NaLiCu2O4 in Cm; HSE; calculated E_gap 2.06 eV
monoclinic Ti2ScRbO6 in C2/c; HSE; calculated E_gap 4.89 eV
rhombohedral LaK2CsI6 in R3; r2SCAN+rVV10; calculated E_gap 3.69 eV
cubic Sr3BaTe4 in Pm-3m; HSE; calculated E_gap 2.39 eV
triclinic HgAu2Rb8O in P-1; r²SCAN; calculated E_gap 0.00 eV
ScTiPt2 in Pmma; r²SCAN; calculated E_gap 0.00 eV
triclinic C9H10Br3NO in P-1; HSE; calculated E_gap 4.58 eV
rhombohedral ZrCaAs2 in R-3m; HSE; calculated E_gap 0.00 eV
TaNi2Rh in P4/mmm; r²SCAN; calculated E_gap 0.00 eV
orthorhombic Pt3Ba4Ge in Pmm2; r²SCAN; calculated E_gap 0.00 eV
KBO2 in R-3c; HSE; calculated E_gap 5.98 eV
rhombohedral Ti3WP6O24 in R3; HSE; calculated E_gap 3.95 eV
orthorhombic Ti3CP in Cmcm; r²SCAN; calculated E_gap 0.00 eV
cubic Tl3SeO4F in P-43m; HSE; calculated E_gap 3.52 eV
orthorhombic Sn2RhMg3 in Immm; r²SCAN; calculated E_gap 0.00 eV
RbTiI3 in P1; HSE; calculated E_gap 2.46 eV